Simulation summary

- Co on the Cu site at the (112)[1-10] symmetric tilt grain boundary of θ-CuAl2, solute coverage 1.21 atoms/nm²: RPBE (remark: not checked against measurements; may include another fault beside the boundary; a lower structure may exist) E_seg (best site, relative to the matching site in bulk CuAl2, negative if bound) -0.50 eV